formula, space group, case, functional, length of the most stretched B–P bond at 0% shear strain [Å], length of the most stretched B–P bond at 1.4% shear strain [Å], length of the most stretched B–P bond at 3.5% shear strain [Å], length of the most stretched B–P bond at 7% shear strain [Å], length of the most stretched B–P bond at 10.5% shear strain [Å], length of the most stretched B–P bond at 14% shear strain [Å]
BP, "F-43m, No. 216", "in shear on (111) along [-1-12], other stresses relaxed", DFT-r2SCAN, 1.964, 1.964, 1.965, 1.970, 1.979, 1.992